Calculated properties

Li6O2ClBr [P4/mmm], -1% biaxial strain in the (001) plane | DFT (LDA) | E_strain: 0.901 meV atom⁻¹ | ⟨σ_∥⟩ (tension positive): -1.272 GPa
Pb₃SnTe₄ [R3m, no. 160] | PET-OMat-S (machine-learned potential) | atomic volume: 35.3 Å³/atom
LaBi2FeO6 [R3] | PET-OMat-S (machine-learned potential) | lowest ω_opt(Γ) (< 0 if imaginary): 75.56 cm-1
F₃InMn [R3m, no. 160] | DFT-PBEsol | atomic volume: 15.2 Å³/atom